Formula	Space group	Functional	Computed lowest direct bandgap [eV]
GaAl3Sb3As	Pm	HSE	0.923